Simulation summary

| compound | system | functional | remark | result |
|---|---|---|---|---|
| adsorbed copper cluster of 6 atoms on clean α-MoO₃(010) | most stable structure located, not reacted with the substrate | PBEsol | the same calculation in r2SCAN+rVV10 missed its lab check; may include a change of the surface itself; an atom lies within the surface | ΔE for detaching one adatom to infinite separation on the surface 0.46 eV |
| adsorbed Sn cluster of size n = 6 on Si(111) whose top Si atoms each carry one H | most stable structure located, not reacted with the substrate | rev-vdW-DF2 | the same calculation in r2SCAN+rVV10 missed its lab check; rests on an intact structure that is metastable against reacting with the surface | ΔE for detaching one adatom to infinite separation on the surface 2.73 eV; fragmentation energy into adsorbed clusters of 4 and 2 atoms 3.34 eV; fragmentation energy into adsorbed clusters of 3 and 3 atoms 3.62 eV |
| a 6-atom Ni cluster on α-cristobalite SiO2(101) with 4.9 F per nm² | lowest form found, unreacted with the surface | PBEsol | the same calculation in r2SCAN+rVV10 missed its lab check; an atom lies within the surface; includes the cost of raising sunken adatoms to the surface; rests on an intact structure that is metastable against reacting with the surface; the program warned about an electronic state | ΔE for detaching one adatom to infinite separation on the surface 1.88 eV |
| 6-atom Ti cluster on TiN(111) capped by 1 ML O occupying the N sites of the following layer | most stable structure located, not reacted with the substrate | r2SCAN+rVV10 | this method missed its lab check; rests on an intact structure that is metastable against reacting with the surface; its magnetic state differs between methods; an idealized termination | ΔE for detaching one adatom to infinite separation on the surface -0.97 eV; fragmentation energy into adsorbed clusters of 4 and 2 atoms -1.07 eV |